Simulation summary

Within TM, Mn2VS4 in C2/m (remark: doubtful: it includes the strain energy of another functional's geometry) is found to have a formation energy of -0.8 eV per atom.
Pt2Ni3CoAl6 in Amm2, no. 38 was studied in GGA-PBEsol, where its formation energy equals -0.7 eV per atom.